Computed values

DFT-HSE06 run on Sc3Ir2Ni (#164), Co on the Ir site (site 2 of 3), 1 out of 12 finished: electronic DOS in a window of about ±0.4 eV centered on the Fermi energy = 0.394 states/eV per atom